First-principles data

Within ωB97M-V//ωB97X-D3(BJ), the gas-phase protolysis Pt(MeCp)(CH3)3 + N2H4 → Pt(NH2NH)(MeCp)(CH3)2 + CH4 is found to have an Eckart tunneling correction factor for the highest transition state at 100 °C of 9.4, an Eckart tunneling correction factor for the highest transition state at 200 °C of 3.2, an Eckart tunneling correction factor for the highest transition state at 300 °C of 2.1 and an Eckart tunneling correction factor for the highest transition state at 400 °C of 1.7. the gas-phase abstraction Ir(MeCp)(cod) + OH → Ir(cyclo[C(CH2)CHCHCHCH])(cod) + H2O (cod: 1,5-cyclooctadiene) was studied in ωB97M-V//ωB97X-D3(BJ), where its Eckart tunneling correction factor for the highest transition state at 100 °C equals 1, its Eckart tunneling correction factor for the highest transition state at 200 °C equals 1, its Eckart tunneling correction factor for the highest transition state at 300 °C equals 1 and its Eckart tunneling correction factor for the highest transition state at 400 °C equals 1. the gas-phase ligand-exchange reaction Hf(CH$_3$O)$_4$ + Si$_2$H$_6$ → HfH(CH$_3$O)$_3$ + CH$_3$OSiH$_2$SiH$_3$ was studied in ωB97M-V//ωB97X-D3(BJ), where its Eckart tunneling correction factor for the highest transition state at 100 °C equals 1, its Eckart tunneling correction factor for the highest transition state at 200 °C equals 1, its Eckart tunneling correction factor for the highest transition state at 300 °C equals 1 and its Eckart tunneling correction factor for the highest transition state at 400 °C equals 1. the gas-phase addition WO2Cl2 + SiH2Cl2 → WO(SiH2ClO)Cl3 was studied in ωB97M-V//ωB97X-D3(BJ), where its Eckart tunneling correction factor for the highest transition state at 100 °C equals 1, its Eckart tunneling correction factor for the highest transition state at 200 °C equals 1, its Eckart tunneling correction factor for the highest transition state at 300 °C equals 1 and its Eckart tunneling correction factor for the highest transition state at 400 °C equals 1. the gas-phase ligand-exchange reaction WCl$_6$ + Si$_2$H$_6$ → WHCl$_5$ + SiH$_3$SiH$_2$Cl was studied in ωB97M-V//ωB97X-D3(BJ), where its Eckart tunneling correction factor for the highest transition state at 100 °C equals 1, its Eckart tunneling correction factor for the highest transition state at 200 °C equals 1, its Eckart tunneling correction factor for the highest transition state at 300 °C equals 1 and its Eckart tunneling correction factor for the highest transition state at 400 °C equals 1. Within ωB97M-V//ωB97X-D3(BJ), the gas-phase insertion SiH2Cl2 + SiCl2 → SiH2ClSiCl3 is found to have an Eckart tunneling correction factor for the highest transition state at 100 °C of 1, an Eckart tunneling correction factor for the highest transition state at 200 °C of 1, an Eckart tunneling correction factor for the highest transition state at 300 °C of 1 and an Eckart tunneling correction factor for the highest transition state at 400 °C of 1. the bimolecular gas-phase exchange RuF5 + Si2H6 → RuHF4 + SiH3SiH2F was studied in ωB97M-V//ωB97X-D3(BJ), where its Eckart tunneling correction factor for the highest transition state at 100 °C equals 1, its Eckart tunneling correction factor for the highest transition state at 200 °C equals 1, its Eckart tunneling correction factor for the highest transition state at 300 °C equals 1 and its Eckart tunneling correction factor for the highest transition state at 400 °C equals 1. Within ωB97M-V//ωB97X-D3(BJ), the gas-phase reaction Si(CH3)3(OCH3) + HOSiH2OSiH2OH → Si(CH3)3(OSiH2OSiH2OH) + CH3OH (second reactant: a molecular model of a pair of neighbouring silanols; surface modeled: silica) is found to have an Eckart tunneling correction factor for the highest transition state at 100 °C of 1.1, an Eckart tunneling correction factor for the highest transition state at 200 °C of 1, an Eckart tunneling correction factor for the highest transition state at 300 °C of 1 and an Eckart tunneling correction factor for the highest transition state at 400 °C of 1. MoF$_6$ + HN(CH$_3$)$_2$ → Mo(N(CH$_3$)$_2$)F$_5$ + HF (protonolysis, gas phase) was studied in ωB97M-V//ωB97X-D3(BJ), where its Eckart tunneling correction factor for the highest transition state at 100 °C equals 1, its Eckart tunneling correction factor for the highest transition state at 200 °C equals 1, its Eckart tunneling correction factor for the highest transition state at 300 °C equals 1 and its Eckart tunneling correction factor for the highest transition state at 400 °C equals 1. Within ωB97M-V//ωB97X-D3(BJ), oxygen atom transfer between MoOF$_4$ and CO to give MoF$_4$ and CO$_2$ in the gas phase (remark: spin-contaminated) is found to have a quantum tunnelling correction factor at 100 °C from the Eckart model for the singlet pathway's highest transition state of 1.5, a quantum tunnelling correction factor at 200 °C from the Eckart model for the singlet pathway's highest transition state of 1.3, a quantum tunnelling correction factor at 300 °C from the Eckart model for the singlet pathway's highest transition state of 1.2 and a quantum tunnelling correction factor at 400 °C from the Eckart model for the singlet pathway's highest transition state of 1.1. Within ωB97M-V//ωB97X-D3(BJ), the gas-phase ligand-exchange reaction SnCl$_4$ + BH$_3$ → SnHCl$_3$ + BH$_2$Cl is found to have an Eckart tunneling correction factor for the highest transition state at 100 °C of 1, an Eckart tunneling correction factor for the highest transition state at 200 °C of 1, an Eckart tunneling correction factor for the highest transition state at 300 °C of 1 and an Eckart tunneling correction factor for the highest transition state at 400 °C of 1. the gas-phase reaction Si(CH3)2(N(CH3)2)2 + cyclo[CH2SiH2CH2SiH2] → Si(CH3)2(N(CH3)2)(CH2SiH2CH2SiH2N(CH3)2) (second reactant: a molecular model of a carbosilane ring of two Si; surface modeled: a low-k organosilicate) was studied in ωB97M-V//ωB97X-D3(BJ), where its Eckart tunneling correction factor for the highest transition state at 100 °C equals 1, its Eckart tunneling correction factor for the highest transition state at 200 °C equals 1, its Eckart tunneling correction factor for the highest transition state at 300 °C equals 1 and its Eckart tunneling correction factor for the highest transition state at 400 °C equals 1.